{"compound": "adsorbate-free Mo(110)", "system": "C atom (bonded to 3 H and N; one of 4 alike) of intact adsorbed Zr(NEtMe)4, coverage 0.65 per nm²", "method": "PBEsol ΔSCF on r2SCAN+rVV10 geometries", "remark": "not checked against measurements", "core-level C 1s binding-energy shift (relative to C bonded to 3 H and N in gaseous Zr(NEtMe)4, a mean over 4 such atoms, after adding the adsorbate-free surface's work function) [eV]": -0.53}
{"compound": "bixbyite In2O3", "space_group": "Ia-3", "system": "N on O's site next to N on O's site, charge +1, C2 symmetry, local vibrational mode: the only one, mainly a stretch of N-N", "method": "DFT (r2SCAN)", "mode kinetic energy fraction on one of the two defect N atoms": 0.50, "modal KE fraction on the other defect N": 0.50, "angular deviation from ⟨110⟩ of the motion of the other atom of the defect's nitrogen pair [°]": 7}
{"compound": "perovskite-phase PbTiO3 with Zr occupying 4 of the Ti sites in 8 formula units", "system": "one quasi-random cell, stress-free, space group Cc, pseudocubic axes a ≤ b ≤ c, single domain at 0 K and fixed strain", "method": "DFT (PBEsol)", "remark": "the same calculation in r2SCAN+rVV10 missed its lab check; the cell is polar, so this may be a frozen ferroelectric's response", "lowest eigenvalue of ε(0)": 39.2, "median eigenvalue of the static permittivity tensor ε_s": 105, "maximum static dielectric eigenvalue ε_max": 152}
{"compound": "reaction Al(CH3CH(CH2)CH3)3Cl* + Cu* → Al(CH3CH(CH2)CH3)2Cl* + Cu(CH3CH(CH2)CH3)* on Al/Cu-terminated θ-CuAl2(101)", "method": "optB88-vdW//rev-vdW-DF2", "remark": "the same calculation in rev-vdW-DF2 missed its lab check; only an estimate, as no saddle converged", "activation energy E_a (reference: reactants adsorbed separately) [eV]": 0.61}
{"compound": "gaseous TiH(iPr)3", "system": "name: hydridotriisopropyltitanium", "method": "G0W0@ωB97X-D3(BJ)//ωB97X-D3(BJ)", "remark": "not checked against measurements", "binding energy of occupied level 7 counted down from the HOMO, degenerate levels counted once [eV]": 14.0, "binding energy of occupied level 8 counted down from the HOMO, degenerate levels counted once [eV]": 14.6, "binding energy of occupied level 9 counted down from the HOMO, degenerate levels counted once [eV]": 15.1, "binding energy of occupied level 10 counted down from the HOMO, degenerate levels counted once [eV]": 15.5, "binding energy of occupied level 11 counted down from the HOMO, degenerate levels counted once [eV]": 18.7, "binding energy of occupied level 12 counted down from the HOMO, degenerate levels counted once [eV]": 18.7}
{"compound": "zinc-blende GaP", "space_group": "F-43m, No. 216", "system": "N(P)-O(P), charge +1, Cs symmetry, atom: the defect's N, with 4 Ga as neighbours", "method": "DFT (r2SCAN)", "highest single-atom vibrational wavenumber with all other atoms frozen [cm^-1]": 531, "single-atom vibrational frequency along the axis of intermediate stiffness with all other atoms frozen [cm^-1]": 449, "Einstein wavenumber along the softest principal axis (all other atoms fixed) [cm^-1]": 418}
{"compound": "H/Si(100)-(2×1) with H-Si-Si-H dimers", "system": "etch step (*Si)2(*SiH)Si• + SF4(g) → (*Si)2(*SiH)SiF + SF3(g) (the dangling bond taking F from SF4), 1.18 nm² cell", "method": "transition-state theory on HSE06-D3(BJ)//r2SCAN+rVV10", "remark": "this method missed its lab check on barriers; semilocal DFT tends to lower or remove radicals' barriers", "log₁₀[r(1 Torr, 25 °C)/s⁻¹] for reaction from the gas phase (r per free site)": -0.8, "log₁₀[r(1 Torr, 250 °C)/s⁻¹] for reaction from the gas phase (r per free site)": 0.3, "log₁₀[r(1 Torr, 600 °C)/s⁻¹] for reaction from the gas phase (r per free site)": 1.1, "log10 of the elementary-step rate constant in s⁻¹ from the adsorbed state at T = 25 °C": 3.5, "log10 of the elementary-step rate constant in s⁻¹ from the adsorbed state at T = 250 °C": 7.7, "log10 of the elementary-step rate constant in s⁻¹ from the adsorbed state at T = 600 °C": 9.9}
{"compound": "hydroxylated wurtzite ZnO(0001), with 5.6 bridging OH per nm²", "system": "C atom (in C2H7InNO; bonded to 3 H and N; one of 2 alike) of the adsorbed product of the step O-In(NMe2)2* + H2O → O-In(NMe2)(OH)* + HNMe2 (earlier: In(NMe2)3 monomer binds at O-H and loses NMe2 as HNMe2), coverage 0.92 per nm²", "method": "HSE06 ΔSCF on r2SCAN+rVV10 geometries", "remark": "its lab check passed, but had no case like this; the slab has an unscreened polarization field; the slab's own field lowers the top's lines by roughly 0.2 eV against the substrate's; the product may have lower forms", "C 1s BE (vs. E_vac of the adsorbate-free surface, one-point calibration to experiment) [eV]": 288.88}
{"compound": "SiH3CH3_ad → CH3_ad + SiH3_ad on Br-precovered TaSi2(10-12) (Si-term., 7.9 Br_ad/nm²)", "system": "1.53 nm² cell", "method": "harmonic transition-state theory on optB88-vdW//rev-vdW-DF2", "remark": "the same calculation in rev-vdW-DF2 missed its lab check on clean surfaces' barriers; the layer has a lower arrangement that the search missed; the surface itself rearranges; the layer rearranges into a higher form than its reference, and a lower one may exist; may include a further rebuilding of the surface", "log10 γ (reaction probability per gas-phase collision with the surface, no blocking by the layer, 300 °C)": -36.8}
{"compound": "bare Ru(0001)", "system": "band of the symmetric C-H stretch of CH3 bonded to three Ru (2 modes per cell) at the reacting site before the step AlMe2* → AlMe* + Me* (earlier: AlMe3 monomer dissociates at its bond to Me), 1.0 nm² cell", "method": "r2SCAN+rVV10", "remark": "one Me had left the Al atom beforehand, which the equation doesn't show; other bonds also changed, which the equation doesn't show", "mean internuclear distance r of the bonds taking part in the stretch [Å]": 1.117, "Cartesian spring constant between the bonded atoms along the internuclear axis [eV/Å²]": 24.5}
{"compound": "alpha-Al2O3", "space_group": "R-3c", "system": "Ca on Al's site next to Ge on Al's site, charge 0, atom: Ca with 6 O at 2.07 to 2.33 Å, part of the defect", "method": "PBEsol ΔSCF on r2SCAN geometries", "remark": "such values missed their lab check, which had only other elements", "Ca 2p BE shift referenced to the calcium-on-aluminum defect with charge -1 [eV]": 0.55}
{"compound": "4H-SiC", "system": "B(C)-S(C), 4H polytype, charge 0, spin 1/2, on the hexagonal site of C and the quasi-cubic site of C, about C1 symmetry, nucleus: B with 4 Si at 1.87 to 1.92 Å, part of the defect, 4.82 Å from the atom with the most spin", "method": "hybrid DFT (HSE06)", "remark": "probably depends on the cell's size", "¹¹B quadrupolar coupling constant C_Q [MHz]": -0.19, "local spin population from Voronoi analysis [electrons]": 0.000}
{"compound": "amorphous Ga-Zn oxide (Ga:Zn = 1:1)", "system": "Zn atom (bonded to 4 O; 3.07 Å from the defect) at interstitial H (charge +1; as a hydroxyl; nearest metals Ga at 2.4 Å, Ga at 2.5 Å, Ga at 2.6 Å, Zn at 2.9 Å and Zn at 3.1 Å)", "method": "HSE06 on r2SCAN geometries", "remark": "such values missed their lab check; a learned potential made the glass; includes a lasting rearrangement of the glass", "C_Q(⁶⁷Zn) [MHz]": 26.7}
{"compound": "OH-terminated m-HfO2(-111) (terminal OH: 2.3 nm⁻², bridging OH: 2.3 nm⁻²)", "system": "adsorbed product of the step O-H* + VO(OiPr)3 → O-VO(OiPr)2* + iPrOH, coverage 0.76 per nm²", "method": "r2SCAN on r2SCAN+rVV10 geometries", "remark": "the product may have lower forms", "vacuum level with the adsorbate relative to that of the adsorbate-free surface [eV]": -0.21}
{"compound": "nitrogen diffusion along the CSL heterointerface of Mo(110) and β-phase Si3N4(0001)", "system": "matched at 15:2 surface cells, rotated by 19.5°, Si3N4 strained by 3.6% and 1.5%", "method": "DFT (PBEsol)", "remark": "the same calculation in r2SCAN missed its lab check; an idealized interface", "diffusion activation energy along [-111], including any defect formation [eV]": 2.70, "diffusion activation energy along [1-12], including any defect formation [eV]": 2.31, "activation energy difference relative to bulk diffusion, along the easiest direction [eV]": 1.51, "ΔQ + E_seg for the direction of lowest activation energy, with ΔQ = Q_gb − Q_bulk [eV]": -0.43}
{"compound": "gaseous MoHCl4", "system": "name: tetrachlorohydridomolybdenum", "method": "binary-encounter-Bethe (BEB) theory on G0W0 levels//ωB97X-D3(BJ)", "remark": "not checked against measurements", "total ionisation cross section σ_ion for 70 eV electrons [Å²]": 18.9, "total ionisation cross section σ_ion for 100 eV electrons [Å²]": 18.2, "total ionisation cross section σ_ion for 200 eV electrons [Å²]": 14.1, "total ionisation cross section σ_ion for 500 eV electrons [Å²]": 8.11, "total ionisation cross section σ_ion for 1000 eV electrons [Å²]": 4.87}
{"compound": "Be-doped AlAs (F-43m, 6.25% of Al sites substituted, 1.4×10²¹ cm⁻³)", "system": "periodic array of neutral dopants, at the undoped r2SCAN lattice, no spin-orbit coupling", "method": "TASK on r2SCAN geometries", "remark": "not checked against measurements", "E_V − E_F [eV]": 0.226, "E_C − E_F [eV]": 2.652}
{"compound": "rutile (TiO2)", "system": "Cu(Ti), net spin 2 μB at charge -1 and 1 μB at charge -2", "method": "DD-r2SCAN", "remark": "depends on the cell's size", "mass-weighted structural difference ΔQ = (Σ m_i ΔR_i²)^½ between charge states -1 and -2 [amu^½ Å]": 2.82, "largest shift in atomic position between the relaxed -1 and -2 charge states [Å]": 0.13}
{"compound": "gaseous SiMe2(OSiMe3)2", "system": "name: octamethyltrisiloxane", "method": "binary-encounter-Bethe (BEB) theory on G0W0 levels//ωB97X-D3(BJ)", "remark": "not checked against measurements", "total ionisation cross section σ_ion for 12 eV electrons [Å²]": 0.795, "total ionisation cross section σ_ion for 15 eV electrons [Å²]": 4.24, "total ionisation cross section σ_ion for 20 eV electrons [Å²]": 13.4, "total ionisation cross section σ_ion for 30 eV electrons [Å²]": 26.3, "total ionisation cross section σ_ion for 50 eV electrons [Å²]": 36.4, "total ionisation cross section σ_ion for 70 eV electrons [Å²]": 38.4}
{"compound": "α-quartz SiO2", "space_group": "P3221", "system": "Al on Si's site next to a vacancy of O, net spin 0 μB at charge +1 and 1 μB at charge 0, in a metastable form at charge 0", "method": "HISS", "remark": "one charge is never the lowest (negative U); such values missed their lab check", "E(q = +1, R_eq of q = 0) − E(q = +1, R_eq of q = +1) [eV]": 1.85}
{"compound": "HfB2", "space_group": "P6/mmm", "system": "Ag migration by the interstitial mechanism", "method": "DFT (r2SCAN)", "magnetic moment of Ag in the lowest-energy state [μ_B]": 0, "ground-state relaxation volume [Å3]": 29.2, "closest Ag-B contact in the lowest-energy structure [Å]": 2.06, "closest Ag-Hf contact in the lowest-energy structure [Å]": 2.64}
{"compound": "amorphous In-Ga-Zn oxide (In:Ga:Zn = 4:1:1)", "system": "Zn atom (neighbours O at 1.90, 1.98 and 2.12 Å; H at 1.75 Å; nearest metal In at 3.04 Å; 1.75 Å from the defect) at interstitial H (charge -1; as H on metal; nearest metals Zn at 1.8 Å, In at 1.8 Å, Zn at 3.2 Å, Ga at 3.4 Å and Ga at 3.7 Å)", "method": "LAK ΔSCF on r2SCAN geometries", "remark": "not checked against measurements; a learned potential made the glass; usually not the lowest form at this charge; includes a lasting rearrangement of the glass; without the cell's charged background, about 0.2 eV higher per unit of positive charge", "Zn 2p core-level shift (CLS) from the mean Zn binding energy in the pristine film [eV]": -0.10}
{"compound": "amorphous mixed oxide of indium, gallium and zinc in the atomic proportions 3:1:2", "system": "Zn atom (bonded to 5 O; 3.79 Å from the defect) at an O vacancy holding one H (charge +1; as H on metal; the missing O was bonded to 3 In and 1 Ga; nearest metals Ga at 1.9 Å, In at 2.2 Å, In at 2.3 Å, In at 2.7 Å and Zn at 3.0 Å)", "method": "DFT (r2SCAN)", "remark": "not checked against measurements; a learned potential made the glass; without the cell's charged background, about 0.2 eV higher per unit of positive charge; with the core hole its sign may differ", "initial-state zinc 1s core-electron binding energy minus its mean value in the film without defects [eV]": -0.12, "initial-state ΔBE(Zn 1s) vs. the same atom without the defect [eV]": 0.02}
{"compound": "wurtzite GaN", "space_group": "P6_3mc, No. 186", "system": "Al(Ga)-Si(Ga), charge +1, Cs symmetry, local vibrational mode: the 3rd highest of 9 found about its light atoms, mainly a stretch of N-Si", "method": "RPBE at r2SCAN's lattice", "remark": "further local modes may be missing; may lie within the host's longitudinal optical band", "ω_harm [cm^-1]": 770}